Calculated properties

2H-MoS2 (space group P63/mmc), Gd on Mo's site / r²SCAN+rVV10 / distance from the Gd atom to its nearest neighbour, S (charge 0) 2.59 Å / displacement of the Gd atom from the lattice site (charge 0) 0.03 Å